First-principles data

r2SCAN on r2SCAN+rVV10 geometries run on bare Cu(100), N atom (bonded to 3 H, and to Cu of the surface) of intact adsorbed NH3, coverage 0.99 per nm² finished: atoms-in-molecules (AIM) charge on N in the ground state = -1.26 e, net Bader charge of the core-ionized nitrogen atom, core-hole charge included = -1.36 e, core-hole-induced increase in the adsorbate's Bader electron count (overestimates CT) = 0.52
PBEsol run on bcc W Σ9 (114)[11̄0] symmetric tilt grain boundary, Si diffusion (remark: the same calculation in r2SCAN missed its lab check) finished: vacancy-mediated migration barrier of substitutional Si on W sites along [11̄0], as an Si–vacancy pair = 1.97 eV, vacancy-mediated migration barrier of substitutional Si on W sites along [221̄], as an Si–vacancy pair = 3.02 eV, Si interstitial(cy) migration barrier along [11̄0] = 1.53 eV
HSE06 run on cubic boron arsenide [F4̄3m], point defect Sc_B, using elemental reference phases for the atomic chemical potentials (remark: a hybrid suits this metal reservoir poorly; not checked against measurements) finished: ΔHf (EF = E_VBM + Eg/2) = 2.65 eV, stable charge state q at midgap EF = 0.00 e, formation energy E_f of the defect with charge +1 for a Fermi level at the top of the valence band = 2.47 eV, formation energy E_f of the defect with charge 0 for a Fermi level at the top of the valence band = 2.65 eV
r2SCAN+rVV10 run on one-third dissociated H₂S monolayer on zinc-blende ZnS(110) (one molecule per surface Zn, fragments SH and H), band of the S-H stretch of weakly hydrogen-bonded SH2 bonded to Zn (the 2nd highest in wavenumber of 4 such; one mode per cell), lateral cell size 1.2 nm² (remark: rough for a hydrogen-bonded group) finished: anharmonicity-corrected wavenumber (Morse model) = 2249 cm^-1